Calculated properties

KRbCs2I4 [P2/m, monoclinic] by hybrid DFT (HSE06) => calculated band gap 4.9 eV